Calculated properties

PBEsol gives Sc-site Ca in In3ScO6 [No. 146] (1 out of 4) a M_tot per cell of 0.997 μB and a maximum local spin moment of 0.064 μB.

rSCAN gives Ta substituting for Si in SiGe [Pmma] (1 in 16) a M_tot per cell of 1 μB and a maximum local spin moment of 0.535 μB.

PBEsol gives the neutral Pb vacancy in PbLi4Se2I2 [No. 123] (periodic cell with 36 atoms) (remark: doubtful: the moment doesn't fit the electron count, so bands are partly filled on this k-mesh) a M_tot per cell of 0.920 μB and a maximum local spin moment of 0.142 μB.

PBEsol predicts that a neutral Ti antisite on the Br site in TiBrCl [No. 129] (periodic cell with 24 atoms) (remark: doubtful) has a M_tot per cell of 15 μB and a maximum local spin moment of 1.991 μB.

r²SCAN+rVV10 predicts that W-site In in 2H-WSe2 (1 out of 8) (remark: doubtful) has a M_tot per cell of 0.911 μB.

PBE+D3(BJ) predicts that Ga-site Cd (site 1 of 3) in Ga3InSe3S [No. 156] (x_Cd = 8.33%) (remark: doubtful: the moment doesn't fit the electron count, so bands are partly filled on this k-mesh) has a M_tot per cell of 0.557 μB and a maximum local spin moment of 0.041 μB.

r²SCAN+rVV10 predicts that a neutral S antisite on the W site in MoWS2Se2 [No. 8] (periodic cell with 36 atoms) (remark: doubtful: the moment doesn't fit the electron count, so bands are partly filled on this k-mesh) has a M_tot per cell of 0.667 μB and a maximum local spin moment of 0.095 μB.

PBE gives Si-site B in beta-Si3N4 (1 out of 12) (remark: doubtful: the moment doesn't fit the electron count, so bands are partly filled on this k-mesh) a M_tot per cell of 0.778 μB and a maximum local spin moment of 0.166 μB.

PBEsol predicts that the neutral H vacancy (site 2 of 2) in Li3NaH8N4 [No. 82] (periodic cell with 32 atoms) has a M_tot per cell of 1 μB.

LDA predicts that Se-site As (site 3 of 3) in Ga4Se3S [No. 6] (1 out of 12) (remark: doubtful) has a M_tot per cell of 0.000 μB and a maximum local spin moment of 0.000 μB.

PBE gives the neutral Si vacancy (next to 2 Si and 2 Sn) in SnSi3 [No. 115] (periodic cell with 32 atoms) (remark: doubtful) a M_tot per cell of 0.494 μB and a maximum local spin moment of 0.045 μB.

PBE+D3(BJ) gives N substituting for O in AlOCl [Pmmn] (1 in 8) a M_tot per cell of 0.998 μB and a maximum local spin moment of 0.460 μB.

HSE06 predicts that Si-site P (site 3 of 5) in 15R-SiC [No. 160] (1 out of 20) (remark: doubtful) has a M_tot per cell of 0.250 μB and a maximum local spin moment of 0.009 μB.

PBE gives a neutral Zr vacancy in ZrGeO4 [I41/a] (24-atom cell) (remark: doubtful) a M_tot per cell of 4 μB and a maximum local spin moment of 0.444 μB.

r²SCAN gives Ga substituting for Si in GeSiN2O [Cm] (25% Ga) (remark: doubtful) a M_tot per cell of 1 μB and a maximum local spin moment of 0.258 μB.

PBE gives the neutral F vacancy (next to 2 Co and 1 Fe) in CoFeF4 [No. 65] (periodic cell with 24 atoms) (remark: doubtful: the moment doesn't fit the electron count, so bands are partly filled on this k-mesh) a M_tot per cell of 5.607 μB and a maximum local spin moment of 3.634 μB.